## the gas-phase reaction Si(CH3)3(NHSi(CH3)3) + cyclo[OSiH2OSiH2OSiH2OSiH2] → Si(CH3)3(NHSiH2OSiH2OSiH2OSiH2OSi(CH3)3), second reactant: a molecular model of a siloxane ring of four Si; surface modeled: silica
transition-state theory with Eckart tunneling on PW6B95-D3(BJ)//ωB97X-D3(BJ) results
remark: not checked against measurements
log10 of the high-pressure-limit rate constant (cm³ molecule⁻¹ s⁻¹) at 100 °C: -33.1
log10 of the high-pressure-limit rate constant (cm³ molecule⁻¹ s⁻¹) at 200 °C: -29.9
log10 of the high-pressure-limit rate constant (cm³ molecule⁻¹ s⁻¹) at 300 °C: -27.7
log10 of the high-pressure-limit rate constant (cm³ molecule⁻¹ s⁻¹) at 400 °C: -26.2

## W adatom (single) on W(110), top layer W_3Al in composition
transition-state theory on r²SCAN+rVV10 results
remark: not checked against measurements; the added element's arrangement is assumed
rate constant k_hop(25 °C) per path, easiest direction: 8.5e-19 s⁻¹
rate constant k_hop(100 °C) per path, easiest direction: 1.1e-12 s⁻¹
rate constant k_hop(250 °C) per path, easiest direction: 1e-05 s⁻¹
rate constant k_hop(400 °C) per path, easiest direction: 0.074 s⁻¹

## monoclinic hafnium dioxide, Ruᵢ center, net spin 1 μB at charge +3 and 2 μB at charge +2
HISS results
remark: a lower electronic state was found; the spin is unsure; the host also self-traps holes; such barriers missed their lab check, and real ones can be far lower
Eb,p (classical, CC diagram, q = +2 before capture): 0.24 eV
Marcus activation energy for hole capture by the defect in charge state +2: 0.01 eV

## gas-phase ion-pair formation e⁻ + GaCl2(NMe2) → GaCl2⁻ + NMe2⁺ + e⁻
B2GP-PLYP-D3(BJ)//ωB97X-D3(BJ) results
remark: not checked against measurements; a ground state's spin is unsure; the ion is taken intact, though it has a lower isomer
thermodynamic threshold energy at 0 K: 9.02 eV

## β-gallia in C2/m, Mn hopping between interstitial positions, path: the lowest for long-range travel along one line, charge +2
hybrid DFT (HSE06) results
remark: a rival form or path lies close; the supercell may bias an open shell's anisotropy; not checked against measurements
lowest eigenvalue of the saddle-point elastic dipole tensor relative to the orientation-averaged ground state (positive for lattice expansion): -18.3 eV
intermediate principal value of the saddle-point elastic dipole tensor relative to the orientation-averaged ground state (positive = expansive): -3.7 eV
ΔP_max, largest principal elastic dipole of the transition state after subtracting the orientation-averaged ground-state dipole (positive for dilatation of the crystal): 6.0 eV

## amorphous InGaZnO4 of low density (5.24 g/cm³), O atom (bonded to 2 Ga and 1 Zn; 2.99 Å from the defect) at an O vacancy (charge 0; the missing O was bonded to 2 In and 1 Zn; nearest metals In at 1.6 Å, In at 1.7 Å, Zn at 2.2 Å, Ga at 3.2 Å and Zn at 3.3 Å)
DFT (r2SCAN) results
remark: not checked against measurements; a learned potential made the glass; with the core hole its sign may differ
initial-state ΔBE(O 1s) vs. the O mean in the defect-free film: -0.02 eV
initial-state ΔBE(O 1s) vs. the same atom without the defect: 0.24 eV

## dissociation of an isolated CClBr molecule into CCl and Br⁻ upon capture of a free electron
ωB97M-V//ωB97X-D3(BJ) results
remark: not checked against measurements
thermodynamic threshold energy at 0 K: -0.67 eV

## glassy Si₂N₂O, one H2O molecule, at one cell's bottleneck, in a ring of 7 Si, 6 N and 1 O atoms, centred 0.96 Å from the nearest atom of the undisturbed glass, closest contact H to O 1.38 Å
r²SCAN+rVV10 results
remark: not checked against measurements; a learned potential made the glass; for the intact gas, which may also react with the glass
overall permeation barrier along the optimal minimum-energy path (MEP) through the glass, referenced to the isolated gas species: 2.70 eV
diffusion activation energy ED (maximum along the most favourable pathway through the glass, measured from the most stable site): 3.14 eV
ZPE correction to the activation energy of permeation: 0.12 eV

## Si(100)-(2×1):H,OH with one of each on every dimer and all OH along the same edge of the row, O atom (in CO2; bonded to C) of reacted CO2 (inserted into a surface Si-Si bond), coverage 0.85 per nm²
r²SCAN on r²SCAN+rVV10 geometries results
remark: other products may be lower
ground-state QTAIM charge of O: -1.19 e

## reaction H₂O₂ + [Si(OH)(BH₃)(SiH₃)₂]⁻ → H₂O + [Si(OH)(BH₃)(SiH₃)(OSiH₃)]⁻ in aqueous solution, undissociated molecules at 1 mol/L in pure water, no explicit solvent
LC-ωPBE-D3(BJ)/SMD//B3LYP-D4 results
remark: checked against only a few measurements
reaction free energy at 25 °C: -511.2 kJ mol⁻¹

## TiCpCl adsorbed on Si-terminated C49-TiSi2(021) (axes a < c < b)
optB88-vdW//rev-vdW-DF2 results
remark: the same calculation in rev-vdW-DF2 missed its lab check; the surface itself rearranges
formation energy relative to Ti(s), CH₄(g), HCl(g) and H₂(g): 1.49 eV

## reaction Ti(N(CH3)2)3(Cp)* + H* → Ti(N(CH3)2)2(Cp)* + HN(CH3)2* on Al-terminated γ-TiAl(110)
harmonic transition-state theory on optB88-vdW//rev-vdW-DF2 results
remark: the same calculation in rev-vdW-DF2 missed its lab check on barriers; only an estimate, as no saddle converged
log10 of the forward rate constant in s⁻¹ at 200 °C, per site at unit coverages: -2.0
log10 of the forward rate constant in s⁻¹ at 300 °C, per site at unit coverages: 0.5
log10 of the forward rate constant in s⁻¹ at 400 °C, per site at unit coverages: 2.2
log10(k_rev/s⁻¹) at 300 °C, per site at unit coverages: -6.9

## C (carbon) in Fd-3m, Fᵢ center, neutral, 1 unpaired electron, 1e20 defects/cm³
HSE06 (partly with r²SCAN force constants) + T-matrix and Boltzmann transport results
remark: the same calculation in r2SCAN missed its lab check; leaves out scattering by the defect's spin or reorientation; from a small supercell, whose images affect the defect strongly; rough, as an atom is too loosely held to be harmonic
avg. phonon-defect scattering rate (ΔIFC only, f = 4 THz): 0.70 ns⁻¹
avg. phonon-defect scattering rate (ΔIFC only, f = 6 THz): 7.2 ns⁻¹
avg. phonon-defect scattering rate (ΔIFC only, f = 8 THz): 130 ns⁻¹
avg. phonon-defect scattering rate (ΔIFC only, f = 12 THz): 92 ns⁻¹
avg. phonon-defect scattering rate (ΔIFC only, f = 16 THz): 100 ns⁻¹
avg. phonon-defect scattering rate (ΔIFC only, f = 24 THz): 95 ns⁻¹

## a-InGaZnO (In:Ga:Zn = 3:2:1), In atom (neighbours O at 2.11, 2.12, 2.12 and 2.18 Å; nearest metal In at 3.17 Å; 3.79 Å from the defect) at an O vacancy holding one H (charge 0; as H on metal; the missing O was bonded to 1 In, 1 Ga and 1 Zn; nearest metals Zn at 1.9 Å, Ga at 1.9 Å, In at 2.2 Å, Ga at 3.3 Å and Ga at 3.8 Å)
DFT (r2SCAN) results
remark: not checked against measurements; a learned potential made the glass; this method's Ga and In couplings were 30 to 70% too small in two measured radicals; the isotropic part lacks core polarization; this form is never the stable one in HSE06
isotropic hyperfine parameter a for In-115: 1859 MHz
principal ¹¹⁵In hyperfine coupling constant of least magnitude: 1807 MHz
principal ¹¹⁵In hyperfine coupling constant of intermediate magnitude: 1809 MHz
principal ¹¹⁵In hyperfine coupling constant of greatest magnitude: 1962 MHz

## aqueous conversion of [Cu(N2H4)(H2O)5]²⁺ (octahedral, doublet, ligand bound by 1 amine N) to [Cu(N2H4)(H2O)4]²⁺ (square pyramidal, doublet, ligand bound by 1 amine N), balanced by liquid water; ligand, in any protonation state: hydrazine
r²SCAN-D4/SMD//B3LYP-D4 with no outer waters results
remark: not checked against measurements
standard ΔG at 25 °C: 3.0 kJ mol⁻¹

## short-circuited Ru(0001)/Pca2_1-Hf₀.₅Zr₀.₅O₂(111)/Ru(0001) heterostructure, 6 cation planes thick, ordered alloy, hcp Ru strained to fit the film, abrupt single-domain model, polarization counted from cubic fluorite, with 1/4 O removed for each outermost cation at its top interface, polarized toward the top interface
PBEsol on r²SCAN+rVV10 geometries results
remark: not checked against measurements
out-of-plane electric field E_film (negative if opposed to the polarization P): 0.4 MV/cm

## displacement of 2 H₂O from [Co(H₂O)₆]²⁺(aq) by C₂H₆O₇P₂²⁻(aq) to form [Co(C₂H₆O₇P₂)(H₂O)₄](aq), ligand, in any protonation state: 1-hydroxyethane-1,1-diphosphonate
ωB97M-V/SMD//B3LYP-D4 with 12 explicit outer waters results
remark: this method missed its lab check; the method's mean absolute error on like measurements is 1.8 log units
log10 of the association constant at 25 °C: 7.8
ΔG°_rxn(25 °C): -44.4 kJ mol⁻¹

## gas-phase reaction Si(NEtMe)(OMe)3 → Si(NHMe)(OMe)3 + C2H4
ωB97M-V//PBE0-D3(BJ) results
remark: not checked against measurements
enthalpy of reaction at 298 K: 78.9 kJ mol⁻¹
ΔG (298 K, 1 bar): 27 kJ mol⁻¹
ΔG (500 K, 1 bar): -9 kJ mol⁻¹
ΔG (700 K, 1 bar): -45 kJ mol⁻¹

## CH-covered Si-terminated CoSi₂(111), 1.12 nm² cell
RPBE//rev-vdW-DF2 results
remark: not checked against measurements
mean formation energy per adsorbate at 0.9 per nm², against CH₄(g) and H₂(g): 2.31 eV

## HfSiO4 in I41/amd, Ti on Hf's site, charge 0
DFT (r2SCAN) results
remark: such values missed their lab check; the frozen core may make Si's shifts 10 to 20% too large
average change in silicon 2p binding energy from its perfect-crystal value for 2 atoms 3.0 Å from the defect center (initial-state approximation): -0.04 eV
average change in silicon 2p binding energy from its perfect-crystal value for 4 atoms 3.6 Å from the defect center (initial-state approximation): 0.06 eV

## near-interfacial O_i defect in an a-Al₂O₃/a-InGaZn₄O₇ stack, 0.3 Å into the amorphous Al2O3 from interface 2, bonded to 1 Al + 1 O at charge 0, bonded to 2 Al + 1 Ga at charge -2
DFT (r2SCAN) results
remark: one site in one model; a metastable level in HSE06; not converged with the cell's size; the same calculation in HSE06 missed its lab check
trap energy ET − EV for the 0/-1 transition, with respect to the a-InGaZn₄O₇ valence band: 0.74 eV
trap energy ET − EV for the -1/-2 transition, with respect to the a-InGaZn₄O₇ valence band: 0.63 eV

## gaseous ReS⁺, quintet, cation of: rhenium monosulfide
ωB97X-D3(BJ) results
Hirshfeld charge q(Re): 0.85 e
Hirshfeld charge q(S): 0.15 e
Hirshfeld spin density on Re: 4.05
Hirshfeld spin density on S: -0.05

## Mn at the Σ11 (113)[1-10] symmetric tilt grain boundary in fcc Cu, substituting for Cu, 1.18 solute atoms per nm²
LDA + Landauer transport results
remark: the same calculation in r2SCAN missed its lab check on pure metals' clean boundaries; what a magnetic solute adds depends strongly on the functional; may not be converged
RA_↑: 0.140 fΩ m²
spin-down resistance-area product: 0.370 fΩ m²

## sublimation Zn2(S2CNEt2)4(s) → Zn2(S2CNEt2)4(g), molecular crystal, space group P21/c, 2 formula units per primitive cell
rev-vdW-DF2 results
remark: this method missed its lab check on differences between like compounds; probably too high, as the crystal has no thermal expansion or disorder
entropy of sublimation at 298 K and 1 bar: 340 J/(mol K)

## the Al vacancy on Al/Ru-terminated Os2Al3-type Ru2Al3(112), ideal cut, lowest-energy termination
PBEsol + transition-state theory with r²SCAN vibrations results
remark: the same calculation in r2SCAN missed its lab check on pure metals' adatoms; this ideal face wouldn't be stable in equilibrium; uses lower magnetic states in which it wasn't relaxed
log10 of the single-defect diffusivity in the [-110] direction in cm² s⁻¹ at 300 °C: -9.8
log10 of the surface mass-transport diffusivity δD (cm³/s) at 100 °C along [-110], stoichiometric crystal: -38.8
log10 of the surface mass-transport diffusivity δD (cm³/s) at 300 °C along [-110], stoichiometric crystal: -28.8
log10 of the surface mass-transport diffusivity δD (cm³/s) at 400 °C along [-110], stoichiometric crystal: -26.0

## reaction RuCp(CO)* → Ru(CO)* + (Cp)* on Ru(10-11)
optB88-vdW//rev-vdW-DF2 results
remark: the same calculation in rev-vdW-DF2 missed its lab check; DFT didn't follow the whole path
intrinsic activation energy of the surface step, from the adsorbed reactant: 1.09 eV

## polar orthorhombic zirconium oxide, Pdᵢ center
G0W0@r²SCAN + r²SCAN relaxation energies results
remark: a lower state may be missing; less sure for a partly filled d or f shell; the host's gap may be too narrow; not converged with the cell's size; not checked against measurements
(2+/+) CTL above the VBM: 2.38 eV
(+/0) CTL above the VBM: 2.80 eV

## C-doped Pd(100) (one substitutional dopant, site 3.9 Å below the surface), C relaxes off the site
BEEF-vdW on rescaled rev-vdW-DF2 geometries results
remark: the same calculation in rev-vdW-DF2 missed its lab check on pure metals
ΔEf(C_Pd) vs. CH₄(g) − 2 H₂(g) and solid Pd: 2.46 eV

## a-Si₃N₄ slab terminated by NH₂ (4.3 nm⁻²) and NH (4.3 nm⁻²), MoO2Cl2 adsorbed on a full inhibitor layer of butanoic acid (bound by nPrCOOH + NH2* → C4H7O2* + NH3; 4.3 per nm²), less one molecule per cell,, 1.16 nm² cell
transition-state theory on r²SCAN+rVV10 results
remark: not checked against measurements; one patch of a glass that a learned potential made; the slab has a lower form; with estimated vibrations
Arrhenius activation energy of molecular desorption at 400 °C: 0.87 eV
log10 of the frequency factor for molecular desorption in s⁻¹ at 400 °C: 17.8
log10 of the molecular desorption rate constant in s⁻¹ at 250 °C: 9.4
log10 of the molecular desorption rate constant in s⁻¹ at 400 °C: 11.3
log10 of the molecular desorption rate constant in s⁻¹ at 550 °C: 12.5

## porous carbon-doped oxide (SiCOH) with a methyl-to-silicon ratio of 2:3 (Si₂₇C₁₈O₄₅H₅₄ supercell), one CO molecule, at one cell's lowest site, centred 3.28 Å from the nearest atom of the undisturbed glass, closest contact C to H 3.03 Å
PBE0-D3(BJ) on r²SCAN+rVV10 geometries results
remark: not checked against measurements; the glass is a bond-switching model
solution energy E_sol (gas-phase reference, negative = bound): -0.25 eV

## an isolated pair of neutral Li and As atoms, lowest electronic state found, relative to the separate atoms
scalar-relativistic Hartree-Fock results
remark: not checked against measurements
E_int at R = 0.1 Å: 6990.2 eV
E_int at R = 0.125 Å: 4864.2 eV
E_int at R = 0.15 Å: 3530.7 eV
E_int at R = 0.2 Å: 2010.6 eV
E_int at R = 0.25 Å: 1240.8 eV
E_int at R = 0.3 Å: 820.9 eV

## V_O near the interface of Al₂O₃ with cation-terminated In₀.₅Ga₀.₅As(001), 3.3 Å into the amorphous Al2O3 from interface 2, the lower cation-terminated (001) face of In0.5Ga0.5As against Al2O3, at a site bonded to 3 Al
DFT (r2SCAN) results
remark: one site in one model; a nearby site is lower; a lower state of another sort isn't counted; a lower structure may be missing; the same calculation in HSE06 missed its lab check
spacing of the (q/q−1) and (q+1/q) charge transition levels, U_eff = ε(q/q−1) − ε(q+1/q), at q = +1: -1.28 eV